Calculated properties

- cubic Ga3AlP4 [P-43m, no. 215], Cd atom occupying a Ga lattice site, an ordered alloy: DD-RSH-CAM (remark: this charge state isn't settled) nearest-neighbor Cd-P distance (charge state 0) 2.48 Å, cadmium displacement from the lattice site in the 0 charge state 0.04 Å, nearest-neighbor Cd-P distance (charge state -1) 2.50 Å, cadmium displacement from the lattice site in the -1 charge state 0.00 Å